## tetragonal CuRu₂NbW₂ in #99
DFT-HSE06 results
volume per atom: 14.7 Å³ per atom